Calculated properties

gaseous AlF3(PMe3), name: trifluoro(trimethylphosphine)aluminium; ωB97X-D3(BJ); q_Hirshfeld(Al): 0.51 e; Hirshfeld charge per F atom: -0.33 e; Hirshfeld charge on the trimethylphosphine ligand: 0.47 e
H/Cu(100) with 7.9 H atoms nm⁻² adsorbed on the originally clean surface, removal of one surface atom as Cu(g), 1.01 nm² cell; r2SCAN+rVV10 (remark: not checked against measurements; a rebuilt layer, which a real surface needn't reach; an upper bound); lowest-energy removal cost among the sites examined, any ligands taken off the surface: 4.48 eV